[DFT-r2SCAN] CsBrF2 (R-3m): energy separation between the two highest valence bands = 0.00 eV
[DFT-r2SCAN] intermetallic Rh3Zn4 (R-3): real part of the dielectric constant at a wavelength of 633 nm = -2.7, imaginary permittivity ε″ at 633 nm = 22
[DFT-r2SCAN] Cu2FeOCl2 (Cmc2_1): ⟨μ_spin(Fe)⟩ including induced moments = 3.9 μ_B
[r2SCAN+U] lanthanum copper rhodium oxide (LaCu3Rh4O12) (Im-3): J_s = 0.33 T, electron spin polarisation at ε_F = -89 %